First-principles data

TiN (Fm-3m), diffusion of the Si_Ti-Vac_Ti complex, rock-salt; r²SCAN (remark: The lowest form has the vacancy as far from the guest as the definition allows, so they may repel, and be kept together only by the definition); ΔE_m for 3D migration: 3.73 eV; highest solute-jump saddle-point energy E_sp: 1.52 eV
monoclinic HfO2 (P21/c), Ba on Hf's site next to Ba on Hf's site; r²SCAN; binding energy E_b for (Ba_Hf-Ba_Hf)⁴⁻ formed from Ba_Hf²⁻ + Ba_Hf²⁻ (positive = bound): 0.47 eV
rock-salt MgO, Na-N pair (Na_Mg–N_O); HSE (remark: shallow levels aren't counted); lowest stable net charge: -2 e
VOF3 (P21/c); HSE; theoretical monolayer bandgap E_g: 5.49 eV
BaHgSe2 (Pmc21), Hg on the Se site (Hg_Se), 2a (0, 0.23, 0.62); DD-RSH-CAM (remark: further charges may be stable); (2+/0) CTL above the VBM: 1.39 eV; (2+/0) CTL below the CBM: 0.51 eV; (0/2−) CTL above the VBM: 1.76 eV; (0/2−) CTL below the CBM: 0.15 eV
Sb3AsS6 (Pmc21); r2SCAN+rVV10; shortest As–S distance: 2.27 Å; shortest Sb–S distance: 2.46 Å
Ba2Si(1 0 1) surface (Pnma), outermost layer Ba, subsurface BaSi, from the bulk band edges; HSE; electron affinity: 1.67 eV
EuBi2O4I (P4/mmm), (102) surface, ending in O over O and EuBi2I; r²SCAN; site-projected magnetic moment of the outermost Eu atoms: 6.01 Bohr magnetons
Y2O3 (Ia-3), Ta diffusing interstitially, bixbyite, q = +5; r²SCAN (remark: r2SCAN's barrier changed by -0.42 eV from the smaller supercell to the larger, so it may not be converged in the cell's size; In r2SCAN a form with the displaced host atom further from the guest, or the host further rearranged, lies up to 0.8 eV below the lowest compact form); ΔE_m for 3D migration: 1.82 eV
MgS (R3m), F-for-S substitution (F_S), 3a (0, 0, 0.53); DD-RSH-CAM; (1+/0) CTL above the VBM: 4.43 eV; (1+/0) CTL below the CBM: 1.17 eV; (0/1−) CTL above the VBM: 4.66 eV; (0/1−) CTL below the CBM: 0.94 eV
CsAlCl4 (Pnma), (100) surface, ending in Cl over Cs, from the bulk band edges; HSE; VBM depth below vacuum: 7.97 eV
SmRu2Ge2(1 0 1) surface (I4/mmm), outermost layer Ge, subsurface Ru; r²SCAN; outward relaxation of surface Ge atoms relative to the slab center: 0.02 Å
MgRhF6 (R-3), (01-12) surface, ending in half a plane of F over 2 F and MgRh, from the bulk band edges; r²SCAN; electron affinity: 7.92 eV
LuFe2Si2(1 0 3) surface (I4/mmm), outermost layer Fe, subsurface Si; r²SCAN; site-projected magnetic moment of the outermost Fe atoms: 2.52 Bohr magnetons
Y3Ga5O12 (Ia-3d), Y vacancy; r2SCAN with HSE06 band edges (remark: further charges may be stable); zero-phonon line energy E_ZPL for capture of an electron by the defect with charge -2: 2.96 eV; structural relaxation energy after a defect of charge -2 captures an electron: 1.24 eV; average phonon energy ⟨ħω⟩ for electron trapping at a defect of charge -2: 51 meV; lower-bound Huang-Rhys factor for capture of an electron by the defect with charge -2: 24.4; classical electron capture barrier for charge state -2: 0.60 eV; emission peak energy for radiative electron capture in charge state -2: 1.73 eV
ordered Hf0.5Zr0.5O2 (P21), S-for-O substitution (S_O), 2a (0.43, 0.14, 0.37); HSE (remark: further charges may be stable); ZPL position for hole capture by a center of charge -1: 5.31 eV; Franck-Condon shift d_FC for capture of a hole by a center of charge -1: 0.70 eV; ⟨ħω⟩ (h⁺ capture, initial q = -1): 69 meV; lower bound on the Huang–Rhys factor S for hole capture in charge state -1: 10.2; classical hole capture barrier from the configuration coordinate diagram (initial charge -1): 7.55 eV; PL band maximum ħω_max for radiative capture of a VBM hole in charge state -1: 4.61 eV
MgTi0.75Ge0.25O3 (R-3), disordered solid solution; HSE; theoretical E_gap with SO coupling: 5.24 eV
orthorhombic Ba2In2O5, O vacancy defect (Vac_O), Wyckoff 8c, x = 0.01, y = 0.75, z = 0.25; DD-RSH-CAM (remark: further charges may be stable); (2+/1+) CTL above the VBM: 2.58 eV; (2+/1+) CTL below the CBM: 0.69 eV
YBS3O12 (C2/c), Ge on B's site; HSE; (1+/1−) CTL above the VBM: 3.56 eV; (1+/1−) CTL below the CBM: 4.01 eV
NaLaGa4S8 (Fddd), Ga vacancy defect (Vac_Ga), 32h site at (0.09, 0.3, 0.25), under the most favorable growth conditions for the defect; r2SCAN with HSE06 band edges (remark: further charges may be stable); formation energy ΔE_f with the Fermi level at the center of the bandgap: 2.20 eV
BaSn(PO4)2 (C2/m), F on O's site, site 4i at 0.31 0 0.88, in the growth that favours it most; r2SCAN with HSE06 band edges; charge-state +1 formation energy (E_F at the VB maximum): -2.80 eV; charge-state -1 formation energy (E_F at the VB maximum): 5.91 eV
AlN0.933Sb0.067 (P63mc), disordered solid solution; HSE; theoretical E_g: 2.05 eV
BaBiO(BO3) (Pnma), migration of the Ba vacancy, ion charge: 2, path: the easiest; r2SCAN on a learned potential's paths; migration energy barrier: 2.52 eV
Mg2TaN3 (C2/m), Ti-for-Ta substitution (Ti_Ta); r2SCAN with HSE06 band edges; (0/1−) CTL above the VBM: 0.00 eV; (0/1−) CTL below the CBM: 2.13 eV